Simulation summary

Q: What does HSE06 give for Cd2Zn3SSe4 (space group C2, monoclinic)?
A: The enthalpy of formation is -0.8 eV atom⁻¹.

Task: estimate the PBEsol result for clinopyroxene SrCoGe2O6.
Answer: softest optical mode frequency at q = 0 (negative if unstable) 74.34 cm^-1

Q: What does PBEsol give for Sc2Cu2Bi (space group P4/mbm, tetragonal)?
A: The enthalpy of formation is -0.4 eV atom⁻¹.

Task: estimate the PBEsol result for neutral In_Al (site 3 of 3) in ordered In0.4Al0.6As (space group Cm, monoclinic) (30 atoms/cell).
Answer: calculated max. energy gap near EF 0.793 eV and calculated electronic gap between occupied and empty levels 0.793 eV

Q: What does HSE12s give for the (001) face of Zr2RhAu6 (space group C2/m, monoclinic) (slab thickness = 12.5 Å)?
A: The vacuum work function is 4.7 eV.

Q: What does PBEsol give for the (100) face of EuPdGe3 (space group I4mm, tetragonal) (slab thickness = 6.6 Å)?
A: The γ_surf is 0.9 J/m^2.

Task: estimate the vdW-DF-cx result for the (001) face of rock-salt indium monoselenide (slab thickness = 8.7 Å) (remark: doubtful: it includes the strain energy of another functional's geometry).
Answer: γ_surf 0.4 J/m^2

Task: estimate the MS-PBEl result for Ba4Mg4Bi2SbAsH4 (space group Pm).
Answer: hole conductivity effective mass (directional harmonic mean) 0.451 m_e and energy of mixing ΔE_mix (reference states: Ba2Mg2BiSbH2 and Ba2Mg2BiAsH2, both in space group P21/m) 2.163 meV atom⁻¹

Task: estimate the SCAN+rVV10 result for the (110) surface of Cu4Zn5 (space group I4/mmm) (11.2 Å film).
Answer: vacuum work function 4.6 eV

Q: What does WC give for the (100) face of BeCdSe2 (space group Pmn21, orthorhombic) (slab thickness = 7.8 Å)?
A: The electron affinity (EA) is 3.8 eV.

Task: estimate the HSE06 result for BaMg2AgSi (space group I4mm, tetragonal) (remark: doubtful: it includes the strain energy of another functional's geometry).
Answer: enthalpy of formation -0.3 eV atom⁻¹

Task: estimate the r2SCAN result for Mn_Cu (5-fold site) in Sr2MgCu3As4 (space group C222, orthorhombic) (1 of 9 replaced).
Answer: cell parameter a 6.211 angstrom, cell parameter along the b axis 6.189 angstrom, unit-cell parameter c 10.36 angstrom, mean dopant–neighbour distance over the 5 closest atoms 2.524 angstrom and change in cell volume per atom 1.272 %

Q: What does r²SCAN+rVV10 give for neutral H_i in Fe3Pt2Ni3 (space group P4mm, tetragonal) (32 atoms/cell)?
A: The DOS near EF (about ±0.4 eV) is 0.671 states/eV per atom, the spin polarization near the Fermi level is -58.48 %, the total spin magnetic moment of the cell is 48.58 Bohr magnetons and the largest atomic spin magnetic moment is 3.260 Bohr magnetons.

Q: What does PBEsol give for Zn_Al in Pd3Al (space group P4/mbm, tetragonal) (1 of 8 replaced)?
A: The DOS near EF (about ±0.4 eV) is 0.680 states/eV per atom.

Task: estimate the r²SCAN+SOC result for HfZrTi3N5 (space group I4mm, tetragonal) (remark: doubtful: it includes the strain energy of another functional's geometry).
Answer: enthalpy of formation -1.9 eV atom⁻¹

Q: What does r²SCAN+D3(BJ) give for Ti_Hg in zinc-blende mercury selenide (space group F-43m, cubic) (1 of 16 replaced) (remark: doubtful: the moment doesn't fit the electron count, so bands are partly filled on this k-mesh)?
A: The total spin magnetic moment of the cell is 1.666 Bohr magnetons and the largest atomic spin magnetic moment is 1.199 Bohr magnetons.

Q: What does PBEsol give for the (001) face of CsAu2F7 (space group C2/c, monoclinic) (slab thickness = 6.3 Å)?
A: The γ_surf is 0.1 J/m^2.

Q: What does HSE06@PBE give for the (0001) face of ordered Si0.5Ge0.5 (space group P-6m2, hexagonal) (H-passivated thin film, t = 19.3 Å)?
A: The electron affinity (EA) is 3.5 eV.

Q: What does LDA give for V6Ga2C (space group I4/mmm, tetragonal) (remark: doubtful: it includes the strain energy of another functional's geometry)?
A: The enthalpy of formation is -0.3 eV atom⁻¹.

Task: estimate the vdW-DF2 result for a neutral Ag-on-Sn antisite (site 2 of 3) in La2Ag3CuSn4 (space group P-4m2) (30-atom cell, from the pure elements) (remark: doubtful: it includes the strain energy of another functional's geometry).
Answer: defect formation energy -0.4 eV

Q: What does r2SCAN give for Ge_As (site 2 of 3) in Ga7P4As3 (space group Cm, monoclinic) (1 of 9 replaced)?
A: The ΔE_sub is 1.5 eV.

Q: What does PBE0 give for a neutral Sr vacancy in Sr2PtH4 (space group I4/mmm) (35-atom cell)?
A: The calculated max. energy gap near EF is 1.970 eV and the calculated electronic gap between occupied and empty levels is 1.970 eV.

Task: estimate the r²SCAN+SOC result for the (100) face of V5Au (space group Cmmm, orthorhombic) (slab thickness = 6.5 Å) (remark: doubtful: it includes the strain energy of another functional's geometry).
Answer: γ_surf 2.6 J/m^2

Task: estimate the HSE06+D3(BJ) result for neutral v_S (site 5 of 5) in Hf2Zr2TaS10 (space group P-3m1, trigonal) (45-atom supercell, elemental reference states) (remark: doubtful: it includes the strain energy of another functional's geometry).
Answer: defect formation energy 5.0 eV